When Nb6NiCu intermetallic (I4/mmm) is calculated with GGA-PBEsol, the softest optical mode frequency at q = 0 (negative if unstable) is 44.69 cm⁻¹.
We ran GGA-PBEsol on BeCd2SeTe2 (Imm2) and found that its softest optical mode frequency at q = 0 (negative if unstable) is 31.43 cm⁻¹.
When Mg4In5Ga intermetallic (P-1) is calculated with GGA-PBEsol, the softest optical mode frequency at q = 0 (negative if unstable) is 50.28 cm⁻¹.
When Nb2MoZn intermetallic (P4/mmm) is calculated with GGA-PBEsol, the softest optical mode frequency at q = 0 (negative if unstable) is 138.5 cm⁻¹.
When CrTiCN (P4mm) is calculated with SevenNet-l3i5 (machine-learned potential), the softest optical mode frequency at q = 0 (negative if unstable) is 105.8 cm⁻¹.
We ran GGA-PBEsol on the strontium calcium gallium germanide Sr2CaGa2Ge2 (Immm) and found that its softest optical mode frequency at q = 0 (negative if unstable) is 51.96 cm⁻¹.
When NiCuAl2 (Fm-3m) is calculated with GGA-PBEsol, the softest optical mode frequency at q = 0 (negative if unstable) is 142.1 cm⁻¹.
When Ru3NiAl6 (Amm2) is calculated with MACE-MPA-0 (machine-learned potential), the softest optical mode frequency at q = 0 (negative if unstable) is 128.2 cm⁻¹.
When CaYZn4 intermetallic (Immm) is calculated with GGA-PBEsol, the softest optical mode frequency at q = 0 (negative if unstable) is -48.31 cm⁻¹.
We ran GGA-PBEsol on Ti2Co2In intermetallic (P4/mbm) and found that its softest optical mode frequency at q = 0 (negative if unstable) is 93.73 cm⁻¹.
When Pd2NiAu intermetallic (P4/mmm) is calculated with MACE-MPA-0 (machine-learned potential), the softest optical mode frequency at q = 0 (negative if unstable) is 84.27 cm⁻¹.
When Y4N2Te3 (C2/m) is calculated with GGA-PBEsol, the softest optical mode frequency at q = 0 (negative if unstable) is 47.44 cm⁻¹.
When FeCo4Pt intermetallic (P6/mmm) is calculated with MACE-MPA-0 (machine-learned potential), the softest optical mode frequency at q = 0 (negative if unstable) is 60.92 cm⁻¹.
We ran PET-MAD-S 1.6 (machine-learned potential) on YZrHCl (R3m) and found that its softest optical mode frequency at q = 0 (negative if unstable) is 86.48 cm⁻¹.
We ran SevenNet-0 (machine-learned potential) on the zirconium tantalum aluminum carbide Zr3Ta2AlC2 (P3m1) and found that its softest optical mode frequency at q = 0 (negative if unstable) is 39.95 cm⁻¹.
When MgSc2Pd4Sn (R-3m) is calculated with PET-MAD-S 1.6 (machine-learned potential), the softest optical mode frequency at q = 0 (negative if unstable) is 56.70 cm⁻¹.
We ran SevenNet-0 (machine-learned potential) on Ca2MgRh2 (P4/mbm) and found that its softest optical mode frequency at q = 0 (negative if unstable) is 37.22 cm⁻¹.
We ran GGA-PBEsol on Pt5Cu7 intermetallic (C2/m) and found that its softest optical mode frequency at q = 0 (negative if unstable) is 74.51 cm⁻¹.
When Sc2Rh4ZnSn intermetallic (R-3m) is calculated with GGA-PBEsol, the softest optical mode frequency at q = 0 (negative if unstable) is 114.0 cm⁻¹.
We ran MEAM (force field) on TiNi8 intermetallic (I4/mmm) and found that its softest optical mode frequency at q = 0 (negative if unstable) is 168.3 cm⁻¹.
When Zr6GaBi2 intermetallic (P-62m) is calculated with PET-OMat-S (machine-learned potential), the softest optical mode frequency at q = 0 (negative if unstable) is 79.49 cm⁻¹.
When Pd5Ag4 intermetallic (I4/mmm) is calculated with PET-MAD-S 1.6 (machine-learned potential), the softest optical mode frequency at q = 0 (negative if unstable) is 97.45 cm⁻¹.
We ran LDA on GaAlSeS (P3m1) and found that its softest optical mode frequency at q = 0 (negative if unstable) is 73.74 cm⁻¹.
We ran PET-MAD-S 1.6 (machine-learned potential) on PdAgSn4 intermetallic (P4/mmm) and found that its softest optical mode frequency at q = 0 (negative if unstable) is 56.28 cm⁻¹.
We ran rVV10 on F2 Nb1 S2 (P-1) and found that its softest optical mode frequency at q = 0 (negative if unstable) is 115.4 cm⁻¹.
When Mg4LaIr2 (P42/mnm) is calculated with GGA-PBEsol, the softest optical mode frequency at q = 0 (negative if unstable) is 64.72 cm⁻¹.
When the barium vanadium fluoride BaVF6 (R-3) is calculated with PET-OMat-S+D3(BJ) (machine-learned potential), the softest optical mode frequency at q = 0 (negative if unstable) is 76.95 cm⁻¹.
When SnSi3CGe3 (R3m) is calculated with PET-OMat-S (machine-learned potential), the softest optical mode frequency at q = 0 (negative if unstable) is 59.15 cm⁻¹.
When Ni2AuIn intermetallic (I-4m2) is calculated with GGA-PBEsol, the softest optical mode frequency at q = 0 (negative if unstable) is 122.7 cm⁻¹.
When Zr3GaN (Cmcm) is calculated with GGA-PBEsol, the softest optical mode frequency at q = 0 (negative if unstable) is 115.3 cm⁻¹.
When the potassium cadmium chloride K2CdCl4 (C2/m) is calculated with MACE-MPA-0 (machine-learned potential), the softest optical mode frequency at q = 0 (negative if unstable) is 45.56 cm⁻¹.
We ran PET-OMAD-S (machine-learned potential) on V5Al3 intermetallic (I-4m2) and found that its softest optical mode frequency at q = 0 (negative if unstable) is 158.3 cm⁻¹.